Simulation summary

A (1 0 0)-oriented surface of lanthanum indium germanide (La2InGe2) in P4/mbm, No. 127 was studied in r²SCAN, where its surface energy σ equals 0.84 J/m^2.

Within r²SCAN+rVV10, BrSbSe(3 0 1) in Pnma, No. 62 is found to have a surface energy σ of 0.22 J/m^2.

Within r²SCAN, a (1 1 0)-oriented surface of rubidium potassium aluminum oxide (Rb2KAlO3) in C2/m, No. 12 is found to have a surface energy σ of 0.44 J/m^2.

The (0001) surface of Ba2CaB6O12 in R-3 was studied in r²SCAN+rVV10, where its surface energy σ equals 0.62 J/m^2.

Within r²SCAN, As2BRb3(1 1 -1) in C2/c, No. 15 is found to have a surface energy σ of 0.20 J/m^2.

Within GGA-PBEsol, a (3 1 0)-oriented surface of titanium niobium silicide (Ti2NbSi) in P42/n, No. 86 is found to have a surface energy σ of 2.40 J/m^2.

Within r²SCAN, a (20-23)-oriented surface of actinium iron hydride (AcFe2H6) in P6/mmm, No. 191 is found to have a surface energy σ of 1.05 J/m^2.

Cl6K2Te(1 0 -2) in P21/c, No. 14 was studied in r²SCAN+rVV10, where its surface energy σ equals 0.15 J/m^2.

The (001) surface of Sr3CoNbO7 in Aea2 was studied in r²SCAN (remark: may be polar), where its surface energy σ equals 0.81 J/m^2.

Within r²SCAN, a (1 0 7)-oriented surface of molybdenum silicide (Mo3Si4) in I4/mmm, No. 139 is found to have a surface energy σ of 1.64 J/m^2.

Within r²SCAN, a (3 3 1)-oriented surface of magnesiochromite (Cr2MgO4) is found to have a surface energy σ of 2.25 J/m^2.

Within r²SCAN, the (11-3) surface of Ca3RuO6 in P21/c is found to have a surface energy σ of 0.98 J/m^2.